Within DFT-r2SCAN, O on C's site at the C core of the basal 30° Shockley partial in silicon carbide (SiC) (space group P63mc) (4H polytype, Burgers vector 1/3⟨1-100⟩, line along ⟨11-20⟩, glide plane (0001), core structure: glide set, with its core atoms paired along the line, one defect per 12.3 Å of line) (remark: not checked against measurements) is found to have a Fermi level above the bulk VBM at which the defect at the core changes between charge states +1 and 0 of 0.97 eV, a (+2/+1) transition level above the bulk valence band maximum for the defect in bulk material of 1.70 eV and a (+1/0) transition level above the bulk valence band maximum for the defect in bulk material of 1.97 eV.
Within DFT-r2SCAN, Na on Ga's site at the threading screw (c-type) dislocation in GaN (space group P63mc) (Burgers vector [0001], line along [0001], lowest core structure found, one defect per 10.4 Å of line) (remark: not checked against measurements) is found to have a Fermi level above the bulk VBM at which the defect at the core changes between charge states +1 and 0 of 1.31 eV, a Fermi level above the bulk VBM at which the defect at the core changes between charge states 0 and -1 of 1.58 eV, a Fermi level above the bulk VBM at which the defect at the core changes between charge states -1 and -2 of 1.76 eV, a (+1/0) transition level above the bulk valence band maximum for the defect in bulk material of 0.12 eV, a (0/-1) transition level above the bulk valence band maximum for the defect in bulk material of 0.51 eV and a (-1/-2) transition level above the bulk valence band maximum for the defect in bulk material of 0.82 eV.
Si on Ga's site at the As core of the 30° Shockley partial in gallium(III) arsenide (GaAs) (space group F-43m) (Burgers vector 1/6⟨112⟩, line along ⟨110⟩, glide plane (111), core structure: glide set, with its core atoms paired along the line, one defect per 16.0 Å of line) was studied in DFT-r2SCAN (remark: not checked against measurements; includes the potential of a charged line, which depends on the cell), where its Fermi level above the bulk VBM at which the defect at the core changes between charge states +1 and -1 equals 0.42 eV.
Interstitial Fe at the 90° Shockley partial in Si (space group Fd-3m) (Burgers vector 1/6⟨112⟩, line along ⟨110⟩, glide plane (111), core structure: glide set, with the single-period reconstruction, one defect per 15.4 Å of line) was studied in DFT-r2SCAN (remark: not checked against measurements), where its (+1/0) transition level above the bulk valence band maximum for the defect in bulk material equals 0.15 eV.
Within DFT-r2SCAN, the In vacancy at the perfect screw dislocation in indium(III) phosphide (InP) (space group F-43m) (Burgers vector 1/2⟨110⟩, line along ⟨110⟩, core structure: glide set, reconstructed with a double period, one defect per 16.7 Å of line) (remark: not checked against measurements; a neighbour fills the vacancy at the core or in the bulk) is found to have a Fermi level above the bulk VBM at which the defect at the core changes between charge states +1 and -1 of 0.63 eV, a (+3/+1) transition level above the bulk valence band maximum for the defect in bulk material of 0.07 eV and a (+1/-3) transition level above the bulk valence band maximum for the defect in bulk material of 0.80 eV.
Interstitial H at the perfect screw dislocation in Ge (space group Fd-3m) (Burgers vector 1/2⟨110⟩, line along ⟨110⟩, core structure: glide set, reconstructed with a double period, one defect per 16.1 Å of line) was studied in DFT-r2SCAN (remark: not checked against measurements), where its Fermi level above the bulk VBM at which the defect at the core changes between charge states +1 and 0 equals 0.09 eV and its (+1/-1) transition level above the bulk valence band maximum for the defect in bulk material equals 0.29 eV.
B on C's site at the Frank partial of interstitial type in carbon (C) (space group Fd-3m) (Burgers vector 1/3⟨111⟩, line along ⟨110⟩, fault plane (111), core structure: 5/7 ring, with every atom fourfold, one defect per 10.1 Å of line) was studied in DFT-r2SCAN (remark: not checked against measurements), where its Fermi level above the bulk VBM at which the defect at the core changes between charge states 0 and -1 equals 0.34 eV.
Within DFT-r2SCAN, the N vacancy at the threading screw (c-type) dislocation in AlN (space group P63mc) (Burgers vector [0001], line along [0001], lowest core structure found, one defect per 10.0 Å of line) (remark: not checked against measurements) is found to have a Fermi level above the bulk VBM at which the defect at the core changes between charge states +1 and 0 of 2.70 eV, a Fermi level above the bulk VBM at which the defect at the core changes between charge states 0 and -1 of 2.87 eV, a (+3/+2) transition level above the bulk valence band maximum for the defect in bulk material of 0.15 eV, a (+2/+1) transition level above the bulk valence band maximum for the defect in bulk material of 0.39 eV, a (+1/0) transition level above the bulk valence band maximum for the defect in bulk material of 3.60 eV and a (0/-1) transition level above the bulk valence band maximum for the defect in bulk material of 4.27 eV.
Zn on Ga's site at the Ga core of the 90° Shockley partial in gallium(III) phosphide (GaP) (space group F-43m) (Burgers vector 1/6⟨112⟩, line along ⟨110⟩, glide plane (111), core structure: glide set, with the double-period reconstruction, one defect per 15.4 Å of line) was studied in DFT-r2SCAN (remark: not checked against measurements; includes the potential of a charged line, which depends on the cell), where its Fermi level above the bulk VBM at which the defect at the core changes between charge states +1 and -1 equals 0.91 eV.